* RbLiZnO2 (space group C2/m), (110) surface, 12.7 Å film: HSE03 electron affinity 1.25 eV